First-principles data

Compound & Case & Functional & Ir 4f7/2 BE (vs. E_F, one-point calibration to experiment) [eV] & Ir 4f7/2 chemical shift referenced to the substrate's own Ir 4f7/2 line [eV] \\
\hline
pristine iridium (111) substrate & surface Ir atom (bonded to 9 Ir, and to O of the adsorbate; level with the adsorbate-free surface's top heavy atom) beside intact adsorbed H2O, at a coverage of 0.98/nm² & RPBE ΔSCF on r2SCAN+rVV10 geometries & 60.61 & -0.19 \\